Calculated properties

C5H8F4N2O in C2/c, No. 15 by r2SCAN+rVV10 -> mean Bader charge (C) 0.31 e, mean Bader charge (H) 0.08 e, mean Bader charge (O) -1.06 e, mean Bader charge (N) 0.18 e, mean Bader charge (F) -0.37 e
Cs3Fe2F9 in P63/mmc by r2SCAN+U -> mean Bader charge (Cs) 0.94 e, mean Bader charge (Fe) 2.09 e, mean Bader charge (F) -0.78 e
CuCoZrHf in Amm2, No. 38 by r2SCAN -> mean Bader charge (Hf) 1.37 e, mean Bader charge (Zr) 1.42 e, mean Bader charge (Co) -1.45 e, mean Bader charge (Cu) -1.33 e
Ti2S3 in Cc, No. 9 by r2SCAN -> mean Bader charge (Ti) 1.71 e, mean Bader charge (S) -1.14 e
InHgPSe in R3m, No. 160 by r2SCAN+rVV10 -> mean Bader charge (Hg) 0.35 e, mean Bader charge (In) 1.02 e, mean Bader charge (P) -0.76 e, mean Bader charge (Se) -0.61 e
Tb3NS3 in Pnma, No. 62 by r2SCAN -> mean Bader charge (Tb) 1.95 e, mean Bader charge (N) -1.75 e, mean Bader charge (S) -1.37 e
CuNi3 in R-3m, No. 166 by r2SCAN -> mean Bader charge (Ni) -0.01 e, mean Bader charge (Cu) 0.02 e
Mn4LaP12 in Im-3, No. 204 by r2SCAN -> mean Bader charge (La) 1.63 e, mean Bader charge (Mn) 0.67 e, mean Bader charge (P) -0.36 e